## cubic Mo (molybdenum) in Im$\bar{3}$m, substitutional-interstitial Cl-H pair (Cl on the Mo site), 108-site cell, 2.89 Å separation, no common host neighbours, H with 4 Mo neighbours
RPBE on rescaled r²SCAN geometries results
remark: not checked against measurements
binding energy (positive if they attract): 0.295 eV

## decomposition of surface-bound Rh(CH$_2$CHCH$_2$)(CO)$_2$ to surface-bound Rh(CH$_2$CHCH)(CO)$_2$ and H on Si-terminated MnP-type RhSi(011) (b < a < c) bearing an I precoverage of 7.6 per nm², in-plane cell area 1.58 nm²
optB88-vdW//rev-vdW-DF2 results
remark: the same calculation in rev-vdW-DF2 missed its lab check on clean surfaces' barriers; the layer rearranges into a higher form than its reference, and a lower one may exist; only an estimate, as no saddle converged; it binds differently on the clean surface
energy of the transition state less that on the clean surface, both relative to the gas: 3.71 eV

## hydroxyl-covered monoclinic HfO$_2$(001) with a bridging OH density of 7.6 × 10¹⁴ cm⁻², surface Hf atom (bonded to 6 O, and to Cl of the adsorbate; 1.1 Å below the adsorbate-free surface's top heavy atom; Hf-O 1.96 to 2.26 Å, Hf-adsorbate Cl 2.83 Å) beside intact adsorbed SiCl4, adsorbed at a surface density of 0.95 × 10¹⁴ per cm²
r²SCAN on r²SCAN+rVV10 geometries results
Bader charge of Hf (ground state): 2.62 e
Bader charge of Hf (with the core hole, counting its charge): 2.76 e

## solid C4H14B2Cl6N2Si2 (SMILES C[Si](C)(Cl)[NH+]1[B-](Cl)(Cl)[NH+]([Si](C)(C)Cl)[B-]1(Cl)Cl), Pbca molecular crystal, 4 f.u. per primitive cell
r²SCAN+rVV10//rev-vdW-DF2 results
remark: the same calculation in rev-vdW-DF2 missed its lab check on differences between like compounds
static sublimation energy (no vibrations): 119.5 kJ/mol
sublimation enthalpy at 298 K: 115.8 kJ/mol

## TiSi in Pnma, Sn migration by the vacancy mechanism, on Si's site, paired with a vacancy of Si, axes b < c < a, rich limits set by the pure elements or spontaneous vacancies, ignoring other compounds
optB86b-vdW on r²SCAN geometries results
remark: the same calculation in r2SCAN missed its lab check; diffusion in real samples may be far faster
activation energy of diffusion with equilibrium vacancies (Ti-rich): 4.08 eV
activation energy of diffusion with equilibrium vacancies (Si-rich): 5.62 eV

## polar o-phase (Pca21) ZrO$_2$ (010) film with 6 layers of metal ions and vacuum on both sides, c-axis polarization, NH-for-O substitution on both sides of the slab (1 per side, cell area 27 Å²)
r²SCAN+rVV10 results
remark: not checked against measurements; the bare film is only metastable; sensitive to the arrangement of H
change in ionisation energy from the bare film (from the bulk band edge, mean of both faces): -0.84 eV

## Ti5Si3 in P63/mcm, Hf on Ti's site, the lowest of the inequivalent sites
PBEsol on r²SCAN geometries results
remark: not checked against measurements
solution energy (against bulk Hf and bulk Ti): -0.07 eV

## the gas-phase ion-pair formation e⁻ + Se(OH)(OtBu) → Se(OtBu)⁺ + OH⁻ + e⁻
B2GP-PLYP-D3(BJ)//ωB97X-D3(BJ) results
remark: not checked against measurements
thermochemical threshold energy at 0 K: 9.17 eV

## AlN (aluminum nitride), Au at the Al position (Au$_{Al}$), charge 0, spin 1, about C1 symmetry, nucleus: N with 3 Al at 1.83 to 1.88 Å and 1 Au at 2.12 Å, 2.12 Å from the atom with the most spin
HSE results
net p spin on the atom (in its PAW sphere): 0.140 electrons

## amorphous-phase In$_2$O$_3$, In atom (bonded to 4 O; 2.69 Å from the defect) at interstitial H (charge -1; as a hydroxyl; nearest metals In at 2.7 Å, In at 2.8 Å, In at 2.9 Å, In at 3.2 Å and In at 3.7 Å)
r²SCAN results
remark: not checked against measurements; a learned potential made the glass; metals trap two of the electrons, and in HSE06 such forms are almost never as stable as charge +1; without the cell's charged background, about 0.2 eV higher per unit of positive charge; with the core hole its sign may differ
initial-state In 1s binding-energy shift (relative to its element's mean in the defect-free film): 0.50 eV
initial-state In 1s binding-energy shift (relative to the same atom without the defect): 0.16 eV

## rutile TiO2 in P42/mnm, Pt on Ti's site, charge +1, spin 1/2, about C1 symmetry, nucleus: O with 1 Pt at 1.90 Å and 2 Ti at 2.12 to 2.15 Å, with the most spin
DD-PBE0 on HSE06 geometries results
isotropic ¹⁷O hyperfine coupling a: -27.9 MHz
axial ¹⁷O hyperfine coupling b (A∥ = a + 2b): -70.0 MHz
quadrupole coupling eQVzz/h of ¹⁷O: 6.44 MHz
net spin on the atom (in its Voronoi cell): 0.441 electrons

## the reaction HCHO* → CH2* + O* on Rh(111) precovered with 9.9 CO per nm², 1.01 nm² cell
optB88-vdW//rev-vdW-DF2 results
remark: not checked against measurements
reaction energy (each species adsorbed separately): 0.38 eV

## gaseous P(SiH3)2, name: bis(silyl)phosphorus
G0W0@ωB97X-D3(BJ)//ωB97X-D3(BJ) results
remark: not checked against measurements
binding energy of occupied level 1 (counted from the highest, with levels of like energy grouped): 9.4 eV
binding energy of occupied level 2 (counted from the highest, with levels of like energy grouped): 9.9 eV
binding energy of occupied level 3 (counted from the highest, with levels of like energy grouped): 10.3 eV
binding energy of occupied level 4 (counted from the highest, with levels of like energy grouped): 10.8 eV
binding energy of occupied level 5 (counted from the highest, with levels of like energy grouped): 11.0 eV
binding energy of occupied level 6 (counted from the highest, with levels of like energy grouped): 12.6 eV

## H-adatom-decorated Y_Mo in isolated 1L 2H-MoS$_2$
r²SCAN+rVV10 results
remark: an unsure charge correction; such values missed their lab check
transition level above valence band (-1/-2): 1.86 eV
transition level below conduction band (-1/-2): -0.09 eV
transition level relative to the vacuum level (-1/-2): -4.30 eV

## tetragonal IrO$_2$ (iridium oxide) in P4$_2$/mnm, Ta$_{i}$ migration
PBEsol on r²SCAN geometries results
remark: not checked against measurements; a structure wasn't relaxed in its final electronic state
migration barrier (along [001]): 0.88 eV
migration barrier (in all three dimensions): 1.13 eV
solution energy at the highest saddle (against bulk Ta): 1.32 eV

## orthorhombic ZrSi$_2$ (zirconium disilicide) in Cmcm, vacancy-assisted Al migration, on Si's site, paired with a Si vacancy, axes c < a < b
RPBE on r²SCAN geometries results
remark: not checked against measurements
solute-vacancy binding energy (positive if they attract): -0.08 eV